Q: What does r²SCAN+rVV10 give for IrMoSe4 [No. 1]?
A: The minimum molybdenum–selenium bond distance d_min is 2.40 Å and the minimum iridium–selenium bond distance d_min is 2.46 Å.

Q: What does r²SCAN+rVV10 give for Cs2IrBr2F4 [No. 139]?
A: The size of the spin moment per iridium atom with spin-orbit interaction included is 0.25 μB and the net spin moment with SOC is 0.44 μB per formula unit.

Task: estimate the r²SCAN+U result for MnSO4·H2O [No. 15].
Answer: root-mean-square displacement of Mn along one axis at 298 K 0.104 Å, root-mean-square displacement of H along one axis at 298 K 0.180 Å, root-mean-square displacement of S along one axis at 298 K 0.096 Å and root-mean-square displacement of O along one axis at 298 K 0.127 Å

Task: estimate the GW (G₀W₀@r²SCAN) result for Cu2CdSiTeSe3 [No. 8].
Answer: calculated band gap 1.40 eV